First-principles data

At the BEEF-vdW level, Co-site Cd in fluorite-type CoSi2 (Fm-3m) (1 in every 16 substituted) shows an electronic density of states near the Fermi level (within about 0.4 eV) of 0.338 states/eV per atom.
According to HSE06, Ge on a lattice site in trigonal Se (P3121) (with 3.7% germanium) has a calculated largest spacing between adjacent energy levels near the Fermi level of 0.519 eV and a calculated HOMO-LUMO gap of 0.053 eV. In the lab, undoped Se (P3121) shows a band gap of 1.74 eV.
At the r²SCAN+D3(BJ)-ATM level, Ir-site Os in IrCaO4 (P21/c) (1 in every 4 substituted) shows an electronic density of states near the Fermi level (within about 0.4 eV) of 0.387 states/eV per atom, a spin polarisation near the Fermi level of 41.94 %, a net magnetic moment of the simulation cell (spin only) of 5.008 μ_B and a largest on-site spin moment of 0.625 μ_B.
At the PBEsol level, a neutral Zn-site vacancy (site 1 of 3) in ordered Mg0.4Zn0.6S0.8Se0.2 (Imm2) (pure-element reservoirs, 30-atom supercell) (remark: doubtful) shows a formation energy E_f of 4.11 eV.